Calculated properties

## BaLaAuS<sub>2</sub>Se [No. 63]
DFT (PBEsol) results
mean electron mass: 0.74 m_e